Calculated properties

crystal; symmetry; system; method; remark; result
orthorhombic MoWP2I2; Pmc21, no. 26; pressurized to 2 GPa; LDA; -; density of states within about 0.4 eV of the Fermi energy 0.591 states/eV per atom
trigonal Pd2Te2SeS; P3m1, no. 156; P3m1-ordered, unlike-pair fraction 38%; PBE+D3(BJ); -; "density of states within about 0.4 eV of the Fermi energy 0.460 states/eV per atom; energy per atom referenced to the P3m1-ordered phase with 50% unlike pairs 11.39 meV atom⁻¹"
rhombohedral intermetallic Ti3NbCo8; R3m, no. 160; -; vdW-DF; -; density of states within about 0.4 eV of the Fermi energy 1.423 states/eV per atom
tetragonal V5B2Si; I4/mcm, no. 140; (001) in-plane biaxial strain of +2%; TPSS; -; density of states within about 0.4 eV of the Fermi energy 0.502 states/eV per atom
monoclinic intermetallic Au10CdSn; C2, no. 5; (001) in-plane biaxial strain of -0.75%; GGA-PBE; -; "density of states within about 0.4 eV of the Fermi energy 0.314 states/eV per atom; total energy per atom referenced to zero strain 1.160 meV atom⁻¹; average in-plane stress (tensile positive) -0.927 GPa"
tetragonal intermetallic Fe7CoMnNi5; P4mm, no. 99; -; GGA-PBEsol; doubtful; "density of states within about 0.4 eV of the Fermi energy 1.021 states/eV per atom; spin polarization near the Fermi level -12.43 %; largest atomic spin magnetic moment 2.501 μ_B"
Ca3Cu2FeO6; P4/mmm; +1.5% biaxial strain in the (001) plane; GGA-PBEsol; -; "density of states within about 0.4 eV of the Fermi energy 0.313 states/eV per atom; spin polarization near the Fermi level -45.07 %; largest atomic spin magnetic moment 2.919 μ_B; total energy per atom referenced to zero strain 6.341 meV atom⁻¹; average in-plane stress (tensile positive) 5.968 GPa"
monoclinic intermetallic NbW2Mo; C2/m, no. 12; C2/m-ordered, unlike-pair fraction 67%; SCAN; -; density of states within about 0.4 eV of the Fermi energy 0.412 states/eV per atom
tetragonal SiTi3Se8; P-4m2, no. 115; pressurized to 1 GPa; LDA; -; density of states within about 0.4 eV of the Fermi energy 0.392 states/eV per atom
cubic cadmium tin telluride (CdSn3Te4); Pm-3m, no. 221; -; GGA-PBE; doubtful; density of states within about 0.4 eV of the Fermi energy 0.151 states/eV per atom
tetragonal lanthanum palladium oxide (La4Pd3O10); I4/mmm, no. 139; -; GGA-PBEsol; doubtful; density of states within about 0.4 eV of the Fermi energy 0.156 states/eV per atom
trigonal GeGa2Sb2Te7; P-3m1, no. 164; -; GGA-PBEsol; doubtful; density of states within about 0.4 eV of the Fermi energy 0.288 states/eV per atom
MnVNP; Cc; +1.6% biaxial strain in the (001) plane; GGA-PBEsol; doubtful: the average over energy may be far from the value at the Fermi level itself, and can even change the other way; density of states within about 0.4 eV of the Fermi energy 0.795 states/eV per atom
hexagonal scandium rhenium germanide (ScRe6Ge6); P6/mmm, no. 191; -; GGA-PBEsol; -; density of states within about 0.4 eV of the Fermi energy 0.789 states/eV per atom
orthorhombic tantalum tungsten rhenium selenide (TaW2ReSe8); Pmm2, no. 25; -; LDA; -; density of states within about 0.4 eV of the Fermi energy 0.381 states/eV per atom
tetragonal lead zirconium niobium oxide (Pb3ZrNb2O9); P4mm, no. 99; uniaxially strained by +1.6% along [001]; r²SCAN; -; "density of states within about 0.4 eV of the Fermi energy 0.286 states/eV per atom; total energy per atom referenced to zero strain 2.145 meV atom⁻¹; axial stress under uniaxial loading (tensile positive) 3.050 GPa"
orthorhombic Ga4In4Se6TeS; Amm2, no. 38; -; r²SCAN; -; density of states within about 0.4 eV of the Fermi energy 0.038 states/eV per atom
Au7Ag3Sn2Bi3; P3m1; at 1.5 GPa; TPSS; -; density of states within about 0.4 eV of the Fermi energy 0.350 states/eV per atom
Fe7Co4Pd3; P4/mmm; on the lattice of Fe7Co4Ni3; GGA-PBE; -; "density of states within about 0.4 eV of the Fermi energy 0.801 states/eV per atom; spin polarization near the Fermi level -56.99 %; largest atomic spin magnetic moment 2.934 μ_B"
Mg2HgIn2Ga; Pm; -; LDA; -; density of states within about 0.4 eV of the Fermi energy 0.364 states/eV per atom
trigonal zirconium hafnium molybdenum nitride (ZrHfMo4N6); P-3m1, no. 164; -; LAK; -; density of states within about 0.4 eV of the Fermi energy 0.328 states/eV per atom
trigonal intermetallic Ag2Cu7Sn2Bi; P3m1, no. 156; -; r²SCAN+D3(BJ); -; density of states within about 0.4 eV of the Fermi energy 0.227 states/eV per atom
orthorhombic scandium iron silicide (Sc3Fe2Si3); Cmcm, no. 63; shear strain of +2.25% between the [100] and [010] directions; TPSS; -; density of states within about 0.4 eV of the Fermi energy 0.601 states/eV per atom
Mg14ZrSn; Amm2; -; GGA-PBE; -; density of states within about 0.4 eV of the Fermi energy 0.501 states/eV per atom